Compound & Symmetry & Case & Method & Remark & Result \\
\hline
Ta3Nb5W6 & Amm2 & - & DFT (PBEsol) & doubtful: it relaxed to a cell whose proportions differ from the given one's by over 8% & average DOS within approximately ±0.4 eV of the Fermi level 0.794 states/eV per atom; energy of mixing ΔE$_{mix}$ (reference states: Ta$_{4}$W$_{3}$ and Nb$_{4}$W$_{3}$, both in space group I4/mmm) 0.442 meV atom⁻¹ \\
TiCuAl$_{2}$ & Cm & W$_{\mathrm{Ti}}$, on 1 of 9 sublattice sites & HSEsol & - & average DOS within approximately ±0.4 eV of the Fermi level 0.466 states/eV per atom \\